Q: What does ωB97X-D3(BJ) give for gaseous SiMeF⁺ (doublet, cation of: fluoro(methyl)silicon)?
A: The Si-C internuclear distance is 1.856 Å, the Si-F internuclear distance is 1.554 Å and the angle between the Si–C and Si–F bonds is 115 °.

Q: What does r2SCAN give for H in an interstitial position (H_i) in anatase titania (charge +1, Cs symmetry, local vibrational mode: the highest of 2, mainly a stretch of O-H)?
A: The kinetic energy distribution (KED) fraction for the H atom in the defect is 0.94, the normalized kinetic energy distribution (KED) weight in the mode for a neighboring O atom 0.98 Å away from the defect's H is 0.06 and the polar angle θ of the displacement relative to c (defect H) is 83 °.

Task: estimate the LAK on r2SCAN geometries result for an O atom (bonded to 2 In and 1 Ga; 3.71 Å from the defect) at an O vacancy (charge 0; the missing O was bonded to 3 In; nearest metals In at 1.7 Å, In at 1.9 Å, In at 2.6 Å, Ga at 3.4 Å and Ga at 3.5 Å) in amorphous InGaO_x (In/Ga = 1/1) (remark: such values missed their lab check; a learned potential made the glass).
Answer: ¹⁷O quadrupolar coupling constant C_Q 3.36 MHz

Q: What does rev-vdW-DF2 give for surface-bound AlH2(acac) on Cu(111) (acac: acetylacetonate) (remark: some starts fell apart, so it may be short-lived)?
A: The nearest-neighbour Al_ads–Cu_surf distance is 2.40 Å, the nearest-neighbour H_ads–Cu_surf distance is 1.71 Å, the maximum C–C bond distance in the adsorbate is 1.49 Å, the d(Al–O) in the adsorbate is 1.82 Å, the d(C–O) in the adsorbate is 1.30 Å and the maximum Al-H bond length within the adsorbate is 2.00 Å.

Q: What does optB88-vdW//rev-vdW-DF2 give for cleavage of hydrogen from surface-bound CH3NH2, with CH3NH and H both staying adsorbed, on C54-TiSi2(111) terminated by silicon (remark: the same calculation in rev-vdW-DF2 missed its lab check)?
A: The activation energy from the adsorbed reactant is 0.84 eV and the energy of the activated complex relative to the reactant in the gas phase is -0.03 eV.

Q: What does RPBE on rescaled r2SCAN geometries give for a free-standing 1.23 nm thick (100) film of Ag (Fm-3m) (6 atomic layers, 300 K, current along [011]) (remark: not checked against measurements)?
A: The ballistic conductance per unit width is 13.2 G₀/nm, the ballistic conductance per unit area is 0.812 ×10¹⁵ S/m², the Sharvin conductance per unit area relative to the bulk value is 0.937 and the conductivity relative to bulk at the same constant relaxation time is 0.890.

Q: What does r2SCAN+rVV10 give for the band of the O-H stretch of hydrogen-bonded OH bonded to Si (the 3rd highest in wavenumber of 3 such; one mode per cell) at the reacting site after the step O-H* + Si(nPr)(OMe)3 → O-Si(nPr)(OMe)2* + MeOH on α-cristobalite SiO2(101) slab bearing 4.9 single silanols (≡Si-OH) per square nanometer of surface (slab model with a cell area of 1.6 nm²) (remark: such values missed their lab check in r2SCAN+rVV10; the product may have lower forms)?
A: The harmonic frequency ω is 3328 cm^-1 and the harmonic wavenumber ν̃ of the deuterated analogue (D instead of H) is 2430 cm^-1.

Q: What does rev-vdW-DF2 give for Ru(acac)3 adsorbed on Al-terminated RuAl(100) (acac: acetylacetonate)?
A: The nearest-neighbour C_ads–Al_surf distance is 2.16 Å, the nearest-neighbour O_ads–Al_surf distance is 1.85 Å, the maximum C–C bond distance in the adsorbate is 1.52 Å, the maximum Ru-O bond length within the adsorbate is 2.34 Å and the maximum C-O bond length within the adsorbate is 1.46 Å.